Simulation summary

Compound, Symmetry, Theory, Result
Li5Mn9TiO20, P-1, r2SCAN+U, bulk elastic modulus 131 GPa
tetragonal AgSrLiSiS4, #82, r2SCAN, magnetic moment 0.00 μ_B/atom